r2SCAN+U predicts that F5 Fe3 O1 (Cmmm, orthorhombic) has a gap slope with pressure of -6.9 meV/GPa, a calculated gap slope with log volume of 0.85 eV, a calculated least direct gap slope with log volume of 0.94 eV, a log moment slope with log volume of 0.06 and a hydrostatic bulk modulus of 122 GPa. DFT-r2SCAN predicts that Cd1 F6 Pd1 (R$\bar{3}$, rhombohedral) has a gap slope with pressure of 46.9 meV/GPa, a calculated gap slope with log volume of -1.48 eV, a calculated least direct gap slope with log volume of -1.48 eV and a hydrostatic bulk modulus of 31.5 GPa. r2SCAN+rVV10 gives C$_{12}$H$_{8}$N$_{2}$O$_{4}$Zn (Fdd2, orthorhombic) a gap slope with pressure of -147 meV/GPa, a calculated gap slope with log volume of 2.05 eV, a calculated least direct gap slope with log volume of 1.81 eV and a hydrostatic bulk modulus of 13.9 GPa. r2SCAN+rVV10 gives C$_{12}$H$_{17}$ClN$_{2}$OS (P$\bar{1}$, triclinic) a gap slope with pressure of -106 meV/GPa, a calculated gap slope with log volume of 1.20 eV, a calculated least direct gap slope with log volume of 1.64 eV and a hydrostatic bulk modulus of 11.4 GPa. r2SCAN+rVV10 gives ordered Sb$_{2}$Se$_{2.625}$S$_{0.375}$ (P$\bar{1}$, triclinic) a gap slope with pressure of -16.5 meV/GPa, a calculated gap slope with log volume of 0.38 eV, a calculated least direct gap slope with log volume of 1.01 eV and a hydrostatic bulk modulus of 23.2 GPa. r2SCAN+U gives O7 Si2 Ti2 (C2/m, monoclinic) a gap slope with pressure of -4.2 meV/GPa, a calculated gap slope with log volume of 0.76 eV, a calculated least direct gap slope with log volume of 0.94 eV, a log moment slope with log volume of 0.20 and a hydrostatic bulk modulus of 180 GPa. DFT-r2SCAN predicts that RbCa$_{2}$Nb$_{3}$O$_{10}$ (rubidium calcium niobate) (P4/mmm, tetragonal) has a gap slope with pressure of 5.4 meV/GPa, a calculated gap slope with log volume of -0.50 eV and a hydrostatic bulk modulus of 92.7 GPa. DFT-r2SCAN gives Ag2 S6 Ta1 V2 (P$\bar{1}$, triclinic) a gap slope with pressure of -27.3 meV/GPa, a calculated gap slope with log volume of 1.38 eV, a calculated least direct gap slope with log volume of 0.51 eV, a log moment slope with log volume of 0.36 and a hydrostatic bulk modulus of 50.6 GPa.